| compound | system | method | remark | infrared intensity (per cell, summed over both in-plane directions) [km/mol] |
|---|---|---|---|---|
| α-cristobalite SiO$_2$(101) with OSi(CH3)3 and OH surface densities of 2.4 and 2.4 nm⁻², respectively | band of the rock of CH3 bonded to Si (the highest in wavenumber of 3 such; 3 modes per cell) at the reacting site after the step O-H* + SiMe3(NMe2) → O-SiMe3* + HNMe2, simulation cell of 1.6 nm² | PBEsol | not checked against measurements; one of several forms of this termination; the product may have lower forms; rough, from few k-points | 500 |